Experimentally, KFeSe2 (C2/c) has an ordered moment of 3 μB (for Fe, moment perpendicular to chain). Calculations on KFeSe2 (C2) with DFT-PBE yield a largest atomic spin magnetic moment of 3.037 μ_B.

With rev-vdW-DF2, we obtain for a neutral N vacancy in ReNCl4 (I4) (24-atom cell) a largest atomic spin magnetic moment of 0.958 μ_B.

Calculations on Ba$_{2}$TiMnO$_{6}$ (No. 225) with DFT-PBEsol (remark: not the ground state) yield a largest atomic spin magnetic moment of 2.581 μ_B.

With hybrid DFT (HSE06), we obtain for a neutral W-site vacancy (VW) in a sheet of WSe$_{2}$ (36-atom cell) a largest atomic spin magnetic moment of 0.000 μ_B.

With DFT-PBE, we obtain for Sr2CoReO6 (I4/m) (remark: not the ground state) a largest atomic spin magnetic moment of 2.343 μ_B.

With revPBE, we obtain for a sheet of NiClI (R3m) (1 layer) a largest atomic spin magnetic moment of 1.366 μ_B.

Calculations on a two-dimensional crystal of CrCl$_{3}$ with WC yield a largest atomic spin magnetic moment of 2.715 μ_B.

With DFT-PBEsol, we obtain for a (100) slab of güggenite (MgCu$_{2}$O$_{3}$) (8.1 Å film) a largest atomic spin magnetic moment of 0.000 μ_B.